Crystal	Space group	System	Functional	Remark	Transition level above valence band (0/-1) [eV]	Pressure coefficient of the transition level's height above the valence band (0/-1) [meV/GPa]	Pressure coefficient of the transition level's depth below the conduction band (0/-1) [meV/GPa]
alpha-Al2O3	R-3c, #167	complex formed by a La-for-Al substitution and a La-for-Al substitution, minimum-energy configuration at every charge state	DFT (r2SCAN)	not checked against measurements	7.15	21	29